We ran DFT-r2SCAN on Ga2In7 (P-31m) and found that its ε_2 at 0.5 eV excluding the intraband (Drude) term is 44, its ε_2 at 0.75 eV excluding the intraband (Drude) term is 23, its ε_2 at 1 eV excluding the intraband (Drude) term is 36, its ε_2 at 1.25 eV excluding the intraband (Drude) term is 34, its ε_2 at 1.5 eV excluding the intraband (Drude) term is 29 and its ε_2 at 2 eV excluding the intraband (Drude) term is 35.